First-principles data

## O1 Zn1 in P6₃mc, #186, WZ, [101̄1] tension, other σ_ij = 0
RPBE results
true tensile stress σ at ε = 15%: 16.2 GPa
true tensile stress σ at ε = 16.2%: 17.0 GPa
true tensile stress σ at ε = 17.5%: 16.7 GPa

## HfO2 in Pca21, polar orthorhombic structure, axes b < c < a, in tension along [001], other stresses relaxed
DFT (r2SCAN) results
true tensile stress σ at ε = 1%: 3.64 GPa
true tensile stress σ at ε = 2.5%: 9.03 GPa
true tensile stress σ at ε = 5%: 17.6 GPa
true tensile stress σ at ε = 7.5%: 24.5 GPa
true tensile stress σ at ε = 8.8%: 26.5 GPa
true tensile stress σ at ε = 9.1%: 26.6 GPa

## Ge in Fd3̄m, #227, ordered alloy with tin at a site fraction x = 1/16 on the germanium sublattice, R3m Ge₁₅Sn cell, zero net charge, [111] tensile loading, transverse and shear stresses relaxed
DFT (PBEsol) results
true tensile stress σ at ε = 1%: 1.23 GPa
true tensile stress σ at ε = 2.5%: 2.97 GPa
true tensile stress σ at ε = 5%: 5.82 GPa
true tensile stress σ at ε = 7.5%: 8.13 GPa
true tensile stress σ at ε = 10%: 10.1 GPa
true tensile stress σ at ε = 12.5%: 11.4 GPa

## Cu in Fm3̄m, #225, ordered alloy with gold at a site fraction x = 1/16 on the copper sublattice, neutral Im-3m Cu₁₅Au cell, [110] uniaxial tensile loading, all other stresses relaxed to zero
DFT (PBEsol) results
true tensile stress σ at ε = 1%: 1.39 GPa
true tensile stress σ at ε = 2.5%: 3.06 GPa
true tensile stress σ at ε = 5%: 4.65 GPa
true tensile stress σ at ε = 6.2%: 5.03 GPa
true tensile stress σ at ε = 7.5%: 5.08 GPa
true tensile stress σ at ε = 8.8%: 4.96 GPa

## Mo5 Si3 in I4/mcm, #140, W₅Si₃-type phase, stretched in the [100] direction under uniaxial stress conditions
DFT (r2SCAN) results
true tensile stress σ at ε = 1%: 3.49 GPa
true tensile stress σ at ε = 2.5%: 8.12 GPa
true tensile stress σ at ε = 5%: 14.3 GPa
true tensile stress σ at ε = 7.5%: 18.8 GPa
true tensile stress σ at ε = 10%: 21.9 GPa
true tensile stress σ at ε = 12.5%: 23.6 GPa

## PtAl2 in Fm-3m, fluorite-type structure, under a constant hydrostatic tension of 2 GPa, in tension along [100], other stresses relaxed, stress and strain counted from the hydrostatic state
DFT (r2SCAN) results
remark: past the first instability in r2SCAN
true tensile stress σ at ε = 40%: 33.1 GPa
true tensile stress σ at ε = 42.5%: 34.4 GPa
true tensile stress σ at ε = 45%: 35.3 GPa
true tensile stress σ at ε = 47.5%: 36.0 GPa
true tensile stress σ at ε = 50%: 36.5 GPa
true tensile stress σ at ε = 52.5%: 36.7 GPa

## Mo in Im3̄m, #229, ordered alloy with silver at a site fraction x = 1/16 on the molybdenum sublattice, Mo₁₅Ag (Pm-3m), neutral cell, [100] uniaxial tension with lateral and shear stresses relaxed
DFT (r2SCAN) results
true tensile stress σ at ε = 12.5%: 23.1 GPa
true tensile stress σ at ε = 13.8%: 22.4 GPa
true tensile stress σ at ε = 15%: 22.0 GPa

## NiAl3 in Pnma, cementite-type structure, axes c < a < b, in tension along [001], other stresses relaxed
RPBE results
true tensile stress σ at ε = 15%: 8.75 GPa
true tensile stress σ at ε = 17.5%: 8.49 GPa

## C1 Hf1 in Fm3̄m, #225, under uniaxial tension along [100], all other stress components relaxed
DFT (PBEsol) results
remark: past the first instability in r2SCAN
true tensile stress σ at ε = 10%: 30.2 GPa
true tensile stress σ at ε = 12.5%: 33.2 GPa
true tensile stress σ at ε = 15%: 35.0 GPa
true tensile stress σ at ε = 17.5%: 35.9 GPa
true tensile stress σ at ε = 20%: 36.1 GPa
true tensile stress σ at ε = 22.5%: 35.9 GPa

## Al3 Ta1 in I4/mmm, #139, D0₂₂, strain along the (110) normal only, in-plane cell frozen
DFT (r2SCAN) results
true tensile stress σ at ε = 1.2%: 3.83 GPa
true tensile stress σ at ε = 3%: 8.80 GPa
true tensile stress σ at ε = 6%: 15.4 GPa
true tensile stress σ at ε = 9%: 20.2 GPa
true tensile stress σ at ε = 12%: 23.6 GPa
true tensile stress σ at ε = 15%: 25.8 GPa

## O2 Sn1 in P4₂/mnm, #136, rutile type, tensile loading in the [001] direction, transverse and shear stresses relaxed
DFT (r2SCAN) results
remark: past the first instability in r2SCAN
true tensile stress σ at ε = 22.5%: 35.2 GPa
true tensile stress σ at ε = 25%: 35.9 GPa
true tensile stress σ at ε = 27.5%: 36.0 GPa
true tensile stress σ at ε = 30%: 36.0 GPa
true tensile stress σ at ε = 32.5%: 35.6 GPa
true tensile stress σ at ε = 35%: 35.1 GPa

## F2 Sr1 in Fm3̄m, #225, cubic fluorite phase, [111] tensile loading, zero lateral and shear stresses
DFT (PBEsol) results
true tensile stress σ at ε = 15%: 6.40 GPa
true tensile stress σ at ε = 17.5%: 6.27 GPa
true tensile stress σ at ε = 20%: 5.93 GPa